Within DFT-r2SCAN, Mn3SnGe2 (P6/mmm, #191) is found to have an average volume per atom of 16.2 Å³/atom. CrFe2Ni5 (I4/mmm) (-1% biaxial strain in the (001) plane) was studied in MEAM (force field), where its average volume per atom equals 11.2 Å³/atom. MgScAl6 (P4/mmm, #123) ((001)-plane biaxial strain: +1%) was studied in DFT-PBEsol, where its average volume per atom equals 17.5 Å³/atom. Li2TiCl6 (P-31m, #162) was studied in vdW-DF-C09, where its average volume per atom equals 19.9 Å³/atom. Ti4IrNi3 (R-3m, #166) ((0001)-plane biaxial strain: +0.8%) was studied in DFT-HSE06, where its average volume per atom equals 13.8 Å³/atom. N (nitrogen) (C2/m, #12) (P = 1 GPa) was studied in rev-vdW-DF2, where its average volume per atom equals 17.5 Å³/atom. Within DFT-HSE06, W2MoCo3 (Pmm2, #25) ((010)-plane biaxial strain: -1.2%) is found to have an average volume per atom of 12.7 Å³/atom. Within PET-OMat-S (machine-learned potential), VRe8 (I4/mmm, #139) is found to have an average volume per atom of 15.0 Å³/atom.